Crystal & Space group & Method & Result \\
\hline
Nb8 Ni1 P1 Te8 & #18 & r2SCAN+rVV10 & net magnetic moment 0.0 μB per atom \\
V1 W7 & #229 & r2SCAN+rVV10 & density 17.93 g/cm³; energy above competing phases -2 meV/atom; cohesive energy 8.02 eV/atom; states at Fermi level 0.38 per eV per atom \\
Al1 B4 N3 Sc4 & #166 & DFT-PBEsol & formation energy -1.3 eV per atom \\
HP-Bi2O3 & #159 & HSE06, on the structure from r2SCANh & electronic permittivity in HSE06 5.95 \\